## substitutional F at the O site in low-density amorphous InGaZnO4 (ρ = 5.24 g/cm³), at an O site originally bonded to Ga at 1.84 Å, Ga at 1.84 Å, Zn at 2.04 Å
DD-PBE0 results
remark: a learned potential made the glass; not checked against measurements; one site in one model
reaction energy E_r for occupying the vacant O site from ½F2 (charge state going from 0 to +1, electron chemical potential at the CBM, negative if downhill): -3.30 eV
reaction energy E_r for occupying the vacant O site from ½F2 (charge state going from +2 to +1, electron chemical potential at the CBM, negative if downhill): -5.21 eV

## InGaZnO4 (space group R3m) doped with 3.1×10²¹ cm⁻³ Nb on 25% of the Zn sites, crystal with Ga and Zn in separate layers, periodic array of neutral dopants, at the undoped r2SCAN lattice, no spin-orbit coupling
r2SCAN results
remark: the same calculation in HSE06 missed its lab check
calculated host band gap change from the same number of free electrons alone (jellium countercharge, no dopant atoms): -0.003 eV
blue shift of the absorption edge of the undoped host at the same electron concentration in jellium: 1.999 eV
electron optical effective mass (undoped host, same electron concentration, jellium background): 0.656 m₀
unscreened plasma energy E_p of the undoped host with an equal conduction-electron density on a uniform positive background: 2.54 eV

## Si dangling bond (backed by two N and one O) with P in place of the Si near the interface of SiO2 on Si3N4, 0.7 Å into the amorphous Si3N4 from interface 2
HISS results
remark: one site in one model; the glass itself may hold the carrier; the same calculation in HSE06 missed its lab check
thermodynamic charge-state transition energy (+1/0) measured from the valence band top of amorphous Si3N4: 0.91 eV
thermodynamic charge-state transition energy (-1/-2) measured from the valence band top of amorphous Si3N4: 4.39 eV

## amorphous In-Ga-Zn oxide (In:Ga:Zn = 2:3:1), Zn atom (neighbours O at 2.01, 2.03, 2.06 and 2.07 Å; H at 1.92 Å; nearest metal In at 3.19 Å; 1.92 Å from the defect) at an O vacancy holding one H (charge 0; as H on metal; the missing O was bonded to 1 In, 1 Ga and 1 Zn; nearest metals In at 1.9 Å, Zn at 2.1 Å, Ga at 2.3 Å, In at 3.3 Å and In at 3.4 Å)
HSE06 on r²SCAN geometries results
remark: a learned potential made the glass; it may ionize in a larger cell; this form is never the stable one in HSE06
s-projected atomic spin population (PAW sphere): 0.005 electrons
p-orbital spin population in the atom's PAW sphere: 0.006 electrons
local d spin magnetization in the PAW sphere: 0.007 electrons